First-principles data

crystal  space group  method  result  experimental value
CrF₆LiNa₂  Fm3̄m  r2SCAN+U  density 3.21 g/cm³  -
Bi₂PbRh₃  P6/mmm  r2SCAN  density 12.05 g/cm³; energy above competing phases 143 meV/atom; cohesive energy 4.00 eV/atom; states at Fermi level 0.76 per eV per atom  -
tetradymite-type Bi₂SeTe₂  -  rev-vdW-DF2  density 7.53 g/cm³; energy above competing phases -7 meV/atom  density = 8.08 g/cm³ (kawazulite, calculated from X-ray cell)
B₂Co₂Th  I4/mmm  r2SCAN  density 9.80 g/cm³; cohesive energy 6.03 eV/atom; states at Fermi level 0.333 per eV per atom  -
Bi₂InPbPd₄  Cm  r2SCAN  density 11.74 g/cm³; energy above competing phases 56 meV/atom; cohesive energy 3.59 eV/atom; states at Fermi level 0.45 per eV per atom  -
LiO₄RbW  P6₃  r2SCAN  density 4.45 g/cm³; energy above competing phases 7 meV/atom; cohesive energy 5.49 eV/atom  -
Sc3Ru2In  P4/mmm  r2SCAN  density 6.84 g/cm³; cohesive energy 5.16 eV/atom; states at Fermi level 0.484 per eV per atom  -
AcN  R3m  r2SCAN+rVV10  density 9.50 g/cm³; cohesive energy 5.68 eV/atom  -